Simulation summary

DFT-LDA gives ordered NbMoS3.5Se0.5 (Pm) a density of states within about 0.4 eV of the Fermi level of 0.540 states/eV per atom.
optB88-vdW predicts that ordered Si4Sn2.5Ge0.5C (Amm2) has a density of states within about 0.4 eV of the Fermi level of 0.190 states/eV per atom.
HSE06 hybrid DFT gives InTa4C2As (P-6m2) a density of states within about 0.4 eV of the Fermi level of 0.315 states/eV per atom.
rev-vdW-DF2 gives ordered Hf0.625Zr0.375C (P3m1) a density of states within about 0.4 eV of the Fermi level of 0.183 states/eV per atom.
r2SCAN+SOC predicts that a Ba-on-Sr substitution (Ba(Sr)) (next to 4 Ag and 3 Ga) in intermetallic Sr2AgGa (P21/m) (1 in 16) has a density of states within about 0.4 eV of the Fermi level of 0.656 states/eV per atom.
vdW-DF3-opt2 predicts that a Na-on-Zr substitution (Na(Zr)) in WC-type zirconium monotelluride (6.25% Na) has a density of states within about 0.4 eV of the Fermi level of 0.494 states/eV per atom.
r2SCAN meta-GGA gives intermetallic Pd2Ni (I4/mmm) a density of states within about 0.4 eV of the Fermi level of 0.972 states/eV per atom, a spin polarisation near the Fermi level of -66.58 % and a largest spin moment on one atom of 1.089 μB.
r2SCAN+SOC predicts that a Hf-on-Sc substitution (Hf(Sc)) in intermetallic Y5Sc4In4 (P-1) (1 in 8) has a density of states within about 0.4 eV of the Fermi level of 0.930 states/eV per atom.
vdW-DF-cx gives a Hf-on-Nb substitution (Hf(Nb)) in vanadium niobium tantalum carbide (VNb2TaC4) (P4/mmm) (1 in 8) (remark: doubtful: the cells may differ in a second way, such as a distortion that only some of them made, so their differences needn't come from the stated change) a density of states within about 0.4 eV of the Fermi level of 0.437 states/eV per atom.
DFT (PBEsol) predicts that a neutral U antisite on the Co site (U(Co)) in intermetallic UCoGa5 (P4/mmm) (28-atom cell) (remark: doubtful) has a density of states within about 0.4 eV of the Fermi level of 1.071 states/eV per atom, a spin polarisation near the Fermi level of 10.17 %, a net spin moment of the cell of 2.295 μB and a largest spin moment on one atom of 1.557 μB.
PBEsol+D3 gives gold germanide (Au12Ge) (Im-3) a density of states within about 0.4 eV of the Fermi level of 0.340 states/eV per atom.
r2SCAN+D3(BJ) gives intermetallic Sr2Ir3AgGa4 (P-4m2) a density of states within about 0.4 eV of the Fermi level of 0.445 states/eV per atom.
DFT-LDA gives a Ga-on-Au substitution (Ga(Au)) in intermetallic AuAl (Pnma) (6.25% Ga) (remark: doubtful: the cells may differ in a second way, such as a distortion that only some of them made, so their differences needn't come from the stated change) a density of states within about 0.4 eV of the Fermi level of 0.226 states/eV per atom.
HSE06 hybrid DFT predicts that a neutral vacancy on the Sr sublattice (V(Sr)) (4-fold site) in intermetallic Sr5Pd2Ag (Fmmm) (32-atom cell) has a density of states within about 0.4 eV of the Fermi level of 0.522 states/eV per atom.
OFR2 gives intermetallic MgIrNiGa (F-43m) a density of states within about 0.4 eV of the Fermi level of 0.404 states/eV per atom.
r2SCAN meta-GGA gives neutral interstitial H (H(i)) in intermetallic SrZrCu10 (Pmmm) (24-atom cell) a density of states within about 0.4 eV of the Fermi level of 0.468 states/eV per atom.